DFT results

Crystal; Symmetry; Case; Functional; Result
trigonal CoIrNiSi6; P3m1, trigonal; -; OFR2; ΔE_f -0.44 eV/atom
WCrNi; Imma; -2% biaxial strain in the (010) plane; optPBE-vdW; "mean density of states in a window of roughly ±0.2 eV centred on E_F 1.145 states/eV per atom; strain energy 13.02 meV/atom; average in-plane normal stress (+ tensile, − compressive) -8.391 GPa"
hexagonal Hf5Ga3; P63/mcm, hexagonal; ε_biax = +1.6% in the (0001) plane; DFT (PBEsol); calculated band gap E_g 0.00 eV
C4H5BrN2O; P-1; at 1 GPa; MGGAC; calculated band gap E_g 4.32 eV